DFT results

| Compound | Symmetry | Case | Method | Titanium vacancy energy E_vac with the random-phase approximation (RPA) correction [eV] |
|---|---|---|---|---|
| TiRuSi | Ima2, No. 46 | neutral missing titanium atom (v_Ti) | r2SCAN with the RPA's correction | 3.32 |